Calculated properties

zinc-blende indium arsenide, point defect Naᵢ / HSE06 hybrid DFT (remark: a lower state may be missing; this method missed its lab check) / highest thermodynamically stable charge state 1 e / lowest stable net charge 0.00 e
diamond-cubic Ge [Fd-3m], interstitial Al / DD-RSH-CAM (remark: a lower state may be missing; this method missed its lab check) / highest thermodynamically stable charge state 1 e / lowest stable net charge 0.00 e
Bi_W defect in a free-standing 2H-WSe₂ monolayer / HSE06 hybrid DFT / q_max (stable charge states) 1 e / lower end of the range of stable charges -1 e
bromellite (beryllium oxide), point defect Ruᵢ / HSE06 hybrid DFT (remark: a lower state may be missing; a charge may not be stable; a further charge may be stable; the carriers may be the host's own; this method missed its lab check) / highest thermodynamically stable charge state 4 e